Within HSE06, BiSc2O [No. 129] is found to have a DOS within ~0.4 eV of EF of 0.363 states/eV per atom.

Within HSE06, Re substituting for Sc in rock-salt ScS [Fm-3m] (1 in 16) is found to have a DOS within ~0.4 eV of EF of 0.373 states/eV per atom.